Computed values

## La-doped polar orthorhombic HfO$_{2}$ (Pca2₁) with La on 6.25% of cation sites and charge-compensating vacancies on 1.56% of O sites, (111) film, biaxial strain ε = -2%, one Hf$_{30}$La$_{2}$O$_{63}$ quasirandom cell, lowest-lying unconstrained +P to −P path found, 32 f.u.
HSE06 on r2SCAN+rVV10 geometries results
computed band gap (at the transition state): 5.24 eV

## rutile GeO$_{2}$, P$_\text{O}$ center
DD-RSH-CAM results
remark: an unsure finite-size correction; the host's gap may be too wide; this method missed its lab check
transition level above valence band (+7/+5): 2.22 eV
transition level below conduction band (+7/+5): 2.98 eV